r2SCAN meta-GGA run on AgCaP (P63/mmc, No. 194) finished: magnetic moment per atom = 0.0 Bohr magnetons per atom
HSE06 hybrid DFT run on 8H-SiC (P63mc) finished: theoretical band gap = 2.7 eV; vs lab value: band gap = 2.86 eV (8H, indirect, exciton gap)
r2SCAN meta-GGA run on (001) CdMgTe4Zn2 surface (I-4, No. 82) finished: surface formation energy = 0.4 J/m²
r2SCAN meta-GGA run on Ti5Si (R32), interstitial B finished: binding energy for single-B insertion = -0.37 eV, relaxation volume of one B interstitial = 18.1 Å³, net spin moment change of the simulation cell after inserting one boron atom = 0.00 Bohr magnetons
HSE06 hybrid DFT run on CuGaOS (P21/c) finished: ΔEf = -1.1 eV/atom
r2SCAN+rVV10 run on Ho5O12V2 (C2/m, No. 12) finished: average electron effective mass = 4.88 m_0
r2SCAN meta-GGA run on ScInTe3 (Cmc21) finished: formation energy of the most stable exchange antisite pair = 1.00 eV
r2SCAN meta-GGA run on MnNi4Al3 (Im-3m) finished: compression modulus = 170 GPa
r2SCAN meta-GGA run on Pr4SeTe3 (R-3m, No. 166) (remark: 4f moments left out) finished: magnetic moment per atom = 0.0 Bohr magnetons per atom
r2SCAN meta-GGA run on C3Ge2Zr5 (R-3m, No. 166) finished: magnetic moment per atom = 0.0 Bohr magnetons per atom
r2SCAN meta-GGA run on Ir2V (I41/amd, No. 141) finished: maximum atomic magnetic moment μ_max = 0.55 Bohr magnetons, μ0M = 0.12 T, absolute DOS spin polarization at EF = 44 %, energy change from FM to the most stable non-FM ordering = 10 meV per magnetic atom
HSE06 hybrid DFT run on Li2O13Ti6 (C2/m, No. 12) finished: ΔEf = -3.1 eV/atom
r2SCAN meta-GGA run on (10-10) Fe3InSn2 surface (P6/mmm, No. 191) (remark: on (10−10), C next to Fe, O to Fe, In and Sn) finished: energy of dissociatively adsorbed CO2 with adjacent fragments, using the r²SCAN functional = -0.26 eV
DFT (PBEsol) run on eta-Hf3N2 (R-3m) finished: average volume per atom = 14 A^3/atom
r2SCAN meta-GGA run on (130) O5Ti4 surface (I4/m, No. 87) finished: work function φ = 2.1 eV
r2SCAN meta-GGA run on Ti3Ir3Al2 (R-3m), (11-23) surface finished: surface formation energy = 1.4 J/m²
r2SCAN meta-GGA run on Co5Ni7 (Cmmm, No. 65) finished: maximum atomic magnetic moment μ_max = 2.03 Bohr magnetons, μ0M = 1.31 T, absolute DOS spin polarization at EF = 67 %, energy change from FM to the most stable non-FM ordering = 82 meV per magnetic atom
r2SCAN meta-GGA run on (103) Ge2Rh2Tb surface (I4/mmm, No. 139) finished: surface formation energy = 1.3 J/m²
r2SCAN+rVV10 run on (111) polar orthorhombic O2Zr surface finished: surface formation energy = 1.6 J/m²; vs lab value: O2Zr (monoclinic, P21/c): mean surface energy = 3.4 J/m² (surface enthalpy, anhydrous surface, averaged over facets, calorimetry on nanoparticles)
r2SCAN meta-GGA run on BeHg7S16Sr8 (P-1, No. 2) finished: magnetic moment per atom = 0.0 Bohr magnetons per atom
r2SCAN+rVV10 run on AsPdTl2 (R3m, No. 160) finished: modulus of rigidity = 11 GPa, E = 31 GPa
r2SCAN meta-GGA run on BeTe4Zn3 (P-43m, No. 215) finished: average volume per atom = 27 A^3/atom
r2SCAN meta-GGA run on CuCdAlS3 (C2221) finished: maximum eigenvalue of the hole effective-mass tensor = 2.99 m_0, VB1–VB2 splitting at the VBM = 0.39 eV, minimum splitting between the top two valence bands near the VBM = 0.05 eV, energy separation between the VBM and the opposite-spin valence band edge = 0.00 eV
r2SCAN meta-GGA run on (010) CuMg2 surface (Fddd, No. 70) finished: surface formation energy = 1.1 J/m²
r2SCAN meta-GGA run on Cu3Mn4ThO12 (Im-3), (211) surface finished: surface formation energy = 1.6 J/m²
r2SCAN meta-GGA run on (10-10) TiP-type AsZr surface finished: work function φ = 4.1 eV
DFT-LDA run on Sc5As4Te (Immm), (011) surface finished: surface formation energy = 1.0 J/m²
BEEF-vdW, on RPBE's structures run on PrAg2In (Fm-3m), (110) surface finished: O adsorption energy (BEEF-vdW) = -2.06 eV, BEEF-vdW-computed energy of adsorption for OOH = 1.95 eV, oxygen adsorption energy minus OOH adsorption energy calculated with the BEEF-vdW functional = -4.01 eV
HSE06 hybrid DFT run on Na2ZrO3 (C2/c) finished: ΔEf = -2.7 eV/atom
HSE06 with spin-orbit coupling where it matters, at 300 K run on α-AgS2Sb (C2/c, No. 15) finished: HSE06 density-of-states hole mass mdh = 2.50 m_0
r2SCAN, from the Fermi surface run on Al4HfMo2 (I4/mmm, No. 139) finished: mean plasma energy ħω_p = 3.29 eV
r2SCAN meta-GGA run on Na4BaTi2Si10B2O30 (P-1), (100) surface (remark: perhaps lowered by a distortion) finished: surface formation energy = 1.1 J/m²